Calculations on the band of the rock of CH3 bonded to Si (the 2nd highest in wavenumber of 3 such; one mode per cell) at the reacting site after the step O-H* + SiMe3(OEt) → O-SiMe2(OEt)* + CH4 on α-cristobalite SiO2(101) with 4.9 single silanols per nm² (1.6 nm² cell) with GGA-PBEsol (remark: not checked against measurements; the product may have lower forms) yield an infrared intensity (per cell, field normal to the surface) of 0.0 km/mol.